With GGA-PBE, we obtain for S incorporated on the Te sublattice (S_Te) (6-fold site) in a sheet of Bi2Te3 (1 out of 21) a substitution energy E_sub of -0.06 eV.
With DFT-LDA, we obtain for TiMoC2 (space group R-3m) (remark: doubtful: it includes the strain energy of another functional's geometry) an enthalpy of formation of -0.52 eV/atom.
Calculations on the (1 1 0) surface plane of 3C-AlN (9.3 Å thick film) with r²SCAN yield an EA of 2.85 eV. In experiments on AlN (phase not stated), the electron affinity is 1.9 eV (clean surface, approximate).
With DFT-LDA, we obtain for HfVO4 (space group Cmmm, #65) a net magnetic moment μ of 0.17 μ_B/atom.
With vdW-DF-cx, we obtain for ZnTe (space group F-43m, #216) an incompressibility of 49 GPa. In experiments on it, the bulk modulus is 50.9 GPa.
Calculations on Sn3GeO8 (space group Immm, #71) with DFT-LDA yield a lattice parameter along the a axis of 6.237 Å, a unit cell dimension b of 6.569 Å and a c-axis length of 6.585 Å.
With rev-vdW-DF2, we obtain for Cd2HgSeTe2 (space group Imm2, #44) an atomic volume of 34.2 Å³/atom.
With GGA-PBEsol, we obtain for a neutral C vacancy (next to 2 Hf and 4 Zr) in HfZrC2 (space group Pmmn) (32-atom cell) a mean outward relaxation of the nearest neighbours around the defect of 0.075 Å and a maximum change in position of a host atom of 0.079 Å.
With DFT-LDA, we obtain for a neutral missing O atom (V_O) (site 1 of 6) in SnSiO4 (space group P2, #3) (simulation box of 36 atoms) a calculated widest gap in the density of states around E_F of 2.274 eV and a calculated energy separation between the highest filled and lowest empty states of 2.274 eV.
Calculations on Cl incorporated on the O sublattice (Cl_O) (site 3 of 8) in Hf2TiVO8 (space group Pm, #6) (1 out of 16) with GGA-PBE (remark: doubtful: it includes the strain energy of another functional's geometry) yield a substitution energy E_sub of 2.57 eV.
Calculations on the (1 1 1) surface plane of fcc Cu (4.2 Å thick film) with r²SCAN yield a WF of 4.75 eV. As measured, it has a work function of 4.94 eV (single crystal, (111) face, clean surface).
With MACE-MPA-0 (machine-learned potential), we obtain for Sc2Zn2InGaO8 (space group Cm, #8) a maximum zone-centre phonon frequency ω_max of the modelled cell of 662.4 1/cm and a mixing enthalpy with respect to R3m ScZnInO4 and R3m ScZnGaO4 of -1.928 meV atom⁻¹.
With r²SCAN+rVV10, we obtain for CoAgGe2 (space group Pmc21, #26) an electronic density of states near the Fermi level (within about 0.4 eV) of 0.419 states/eV per atom.
With HSE06@PBE, we obtain for a neutral missing O atom (V_O) (site 2 of 4) in Mg5ZnO6 (space group P-6m2, #187) (simulation box of 36 atoms) a calculated widest gap in the density of states around E_F of 2.478 eV and a calculated energy separation between the highest filled and lowest empty states of 1.587 eV.
With r²SCAN, we obtain for the (1 0 0) surface plane of GeSc2SeTe3 (space group Imm2, #44) (8.6 Å thick film) (remark: doubtful: it includes the strain energy of another functional's geometry) a surface energy σ of 0.25 J/m².
With GGA-PBEsol, we obtain for the (110) surface of half-Heusler TiPtGe (space group F-43m) (10.5 Å film) (remark: doubtful: the gap is so narrow that the bands may be crossed or inverted) a calculated E_g^dir of 0.144 eV.
With MACE-MPA-0 (machine-learned potential), we obtain for the (1 1 0) surface plane of TlAs (space group F-43m, #216) (6.7 Å thick film) a surface energy σ of 0.32 J/m².
With rev-vdW-DF2, we obtain for a two-dimensional (2D) nanosheet of SnBiSbTe4 (space group R3m, #160) (1-layer) a mean nearest-neighbor separation of 3.089 Å, a z_max − z_min of the atomic positions of 11.24 Å and a lattice parameter along the a axis of 4.373 Å.
With GGA-PBE, we obtain for the (0 1 0) surface plane of TaNbO5 (space group P21/m, #11) (3.9 Å thick film) a calculated E_g^dir of 2.874 eV.
With GGA-PBE, we obtain for the (1 0 0) surface plane of GeSiO4 (space group Cmmm, #65) (12.3 Å thick film) a calculated E_g^dir of 2.589 eV.
Calculations on Ru2PtNi2Al5 (space group P4/mmm, #123) with GGA-PBEsol yield a lowest zone-center optical phonon frequency (negative if imaginary) of 68.59 1/cm.
With PBE+D3, we obtain for the (0 1 0) surface plane of BaSeS (space group Cc, #9) (7.2 Å thick film) an EA of 2.58 eV.
With HSE, we obtain for Cd3HgS4 (space group Pm, #6) a calculated energy band gap of 1.35 eV.
Calculations on Ge2BiSb3Te4Se4 (space group Cm, #8) with GGA-PBEsol (remark: doubtful: the cell and its end members may not have kept one structure) yield a mixing enthalpy with respect to Cm Ge2BiSb3Te8 and Cm Ge2BiSb3Se8 of 22.89 meV atom⁻¹.